Calculated properties

* orthorhombic Ti2Sn3 in Fdd2, #43: PET-OMat-S (machine-learned potential) heat of formation -0.15 eV/atom
* tetragonal La2Sb4O8BrCl in I4/mmm, #139: MS0 (remark: doubtful: it includes the strain energy of another functional's geometry) heat of formation -2.06 eV/atom
* orthorhombic Al7N3P3As in Imm2, #44: SOGGA (remark: doubtful: it includes the strain energy of another functional's geometry) heat of formation -0.63 eV/atom
* orthorhombic Co6HfTaTiSi6 in Fmm2, #42: DFT (PBEsol) heat of formation -0.70 eV/atom
* hexagonal AuCu2Sn3 in P63/mmc, #194: DFT (PBEsol) heat of formation -0.13 eV/atom
* orthorhombic La2Cu2O5 in Pbam, #55: DFT (PBEsol) heat of formation -2.25 eV/atom
* orthorhombic Sr2V2O7 in Cmcm, #63: DFT (PBEsol) heat of formation -2.69 eV/atom
* monoclinic BeSnPAs in Cc, #9: PET-OMAD-S (machine-learned potential) heat of formation -0.20 eV/atom
* rhombohedral NaIrF6 in R-3m, #166: DFT (PBEsol) heat of formation -1.81 eV/atom
* wurtsalt ZnZrN2 in P3m1, #156: r2SCAN meta-GGA heat of formation -1.12 eV/atom
* trigonal Zn6N in P-31m, #162: TM (remark: doubtful: it includes the strain energy of another functional's geometry) heat of formation 0.26 eV/atom
* tetragonal FeCo2Ni in P4/mmm, #123: DFT (PBEsol) heat of formation -0.02 eV/atom
* L12 Fe3Ga: DFT-LDA heat of formation -0.12 eV/atom
* Fe2CoPd3 in P2/m: r2SCAN meta-GGA heat of formation -0.09 eV/atom
* monoclinic SrZn2YTe4 in P2/m, #10: DFT (PBEsol) heat of formation -0.78 eV/atom
* Sn6In6P2N in C2/m: PET-OMat-S (machine-learned potential) heat of formation 0.10 eV/atom
* trigonal Ta2Ru in P-3m1, #164: RPA@PBEsol (remark: doubtful: it includes the strain energy of another functional's geometry) heat of formation -0.32 eV/atom
* In4Bi2SeS in I-4m2: rev-vdW-DF2 (remark: doubtful: it includes the strain energy of another functional's geometry) heat of formation -0.23 eV/atom
* monoclinic AgMnI4 in C2, #5: DFT (PBEsol) (remark: not the ground state) heat of formation -0.41 eV/atom
* trigonal Zr4Si2CN in P-3m1, #164: MACE-MPA-0 (machine-learned potential) heat of formation -0.95 eV/atom
* tetragonal BaMgAg in P4/nmm, #129: r2SCAN meta-GGA heat of formation -0.19 eV/atom
* NaLaHf2O6 in R3: r2SCAN-L heat of formation -3.49 eV/atom
* orthorhombic Ca4TiSiO8 in Cmmm, #65: vdW-DF2 (remark: doubtful: it includes the strain energy of another functional's geometry) heat of formation -3.32 eV/atom
* cubic Mn3Se4 in Fd-3m, #227: DFT (PBEsol) (remark: not the ground state) heat of formation -0.31 eV/atom
* trigonal W2MoSiC4 in P3m1, #156, P3m1-type order, 10% pairs of dissimilar atoms: LAK (remark: doubtful: it includes the strain energy of another functional's geometry) heat of formation 0.36 eV/atom
* trigonal Al6As5Sb in P3m1, #156: DFT-LDA heat of formation -0.40 eV/atom
* SrPb2Se3 in Immm: HSE06 hybrid DFT heat of formation -1.16 eV/atom
* orthorhombic Y5ScPt3Pd3 in Imm2, #44: DFT (PBEsol) heat of formation -1.02 eV/atom
* monoclinic Na2BiFeO4 in P2/m, #10: r2SCAN meta-GGA heat of formation -1.53 eV/atom
* orthorhombic Hf3NiP in Cmcm, #63: DFT-LDA (remark: doubtful: it includes the strain energy of another functional's geometry) heat of formation -0.70 eV/atom
* trigonal Zr2SnSe6 in P-31m, #162: BEEF-vdW heat of formation -0.95 eV/atom
* Y5Mo2Se12 in C2/m: r2SCAN meta-GGA heat of formation -1.51 eV/atom